## BTaO4 (I41/amd), (110) surface, 6.6 Å film
PET-OMAD-S (machine-learned potential) results
surface energy γ: 1.70 J/m^2